First-principles data

HSE06 predicts that TlSbS2 (P-1) has a calculated band-gap energy of 1.9 eV.
HSE06, with r2SCAN's spin-orbit correction gives orthorhombic CaTeO4 (Pbcn) a calculated energy gap of the photodiode's absorbing layer of 4.36 eV.
r2SCANh predicts that rhombohedral Ba2TiTa2O6(BO3)2 (R-3) (remark: without LO-TO splitting) has a highest optical phonon frequency at Γ of 1184 1/cm.
r2SCAN predicts that orthorhombic DyFeB4 (Pbam) has a modulus of elasticity in shear of 192 GPa and a modulus of elasticity in tension of 437 GPa.
r2SCAN+U predicts that orthorhombic FeTi6SbO16 (Pmmm) has a total magnetic moment per atom of 0.0 μ_B/atom.
isotropic Eliashberg theory in r2SCAN gives hexagonal Nb4CP3 (P6_3/mmc) (spin-orbit: if heavy) a Tc from the isotropic Eliashberg equations using r2SCAN with any SOC correction applied of 0.0 K.
r2SCAN+rVV10 predicts that PbGeAsO6 (P312) has a modulus of elasticity in shear of 75 GPa and a modulus of elasticity in tension of 192 GPa.
r2SCAN+U gives FeO (C2/c) a density ρ of 5.79 g/cm3 and an E_compound − E_competing phases of 10 meV/atom. Experimentally, FeO (wüstite, rock-salt, Fm-3m) has a density of 5.5 g/cm³.
r2SCAN predicts that rock salt DyAs has a line resistivity at 8 nm linewidth and 300 K (square cross-section, r2SCAN) of 106.5 micro-ohm cm.
Meep, on r2SCAN gives Hf5FeOs2O (P4/mmm) a 365 nm extinction ratio as a wire-grid polarizer of 38.4 dB and a 365 nm transmittance as a wire-grid polarizer of 64 %.
r2SCAN gives GeSeS (I212121) a formation energy per atom of -0.3 eV atom⁻¹.
r2SCAN predicts that trigonal Cs2ScP2O6ClF2 (P-3m1) has a density ρ of 3.41 g/cm3 and a cohesive energy per atom of 5.17 eV atom⁻¹.
r2SCAN+U predicts that orthorhombic MoO3 (Ima2) has a formation energy per atom of -1.9 eV atom⁻¹. Experimentally, MoO3 (molybdite, Pnma) has a formation enthalpy of -745.2 kJ/mol, or -1.931 eV/atom (298 K).
HSE06 predicts that rhombohedral K10Zn4Ge4SeS16 (R3m) has a total magnetic moment per atom of 0.0 μ_B/atom.
r2SCAN gives monoclinic Ba6Y2Al4O15 (P2/c) an average volume per atom of 16 Å3/atom.
r2SCAN gives cubic Co4Si7P (P-43m) a density ρ of 5.16 g/cm3, an E_compound − E_competing phases of 24 meV/atom, a cohesive energy per atom of 4.97 eV atom⁻¹ and a Fermi-level density of states of 0.27 per eV per atom.
r2SCAN+U gives triclinic Cs5NiO2(O2)2 (P1) a density ρ of 4.55 g/cm3 and an E_compound − E_competing phases of 26 meV/atom.
HSE06 predicts that rhombohedral Tl2CaS2 (R-3m) has a hole Fermi surface complexity factor (HSE06) of 1.3, a HSE06 hole effective mass along the lightest direction of 0.17 m_0, a maximum effective mass of holes over all directions with the HSE06 hybrid functional of 0.68 m_0, a minimum vertical separation between the two highest valence bands near the VBM (HSE06) of 1.29 eV, an assured HSE06 complexity factor for holes of 1.3 and an assured HSE06 hole DOS effective mass of 0.41 m_0.
Boltzmann equation in the hybrid HSE06 gives Ni2SiO4 (Fd-3m) (temperature: 300) (remark: without scattering by spins) a HSE06-BTE ⟨κl⟩ at 300 K of 25.95 W/(m·K), a HSE06 lattice thermal conductivity along the least conductive direction at 300 K of 26.0 W/(m·K) and a ratio of κL along the most conductive direction to that along the least conductive at 300 K (Boltzmann transport, HSE06) of 1.00.
r2SCAN, with independent particles gives hexagonal FePdSi (P-62m) a 193 nm k value of the film of 1.80 and a n (film, λ = 193 nm) of 1.84.
r2SCAN+rVV10 predicts that cubic antiperovskite Ba3SnO has a total magnetic moment per atom of 0.0 μ_B/atom.
r2SCAN predicts that rhombohedral Sr6TeO6F6 (R-3) has a total magnetic moment per atom of 0.0 μ_B/atom.
HSE06 predicts that tetragonal BaAg2SiTe4 (I-42m) has a calculated smallest direct band-gap energy Eg,dir of 0.75 eV.
r2SCAN+U+rVV10 gives delafossite CuCoO2 (R-3m) a modulus of elasticity in shear of 79 GPa and a modulus of elasticity in tension of 210 GPa.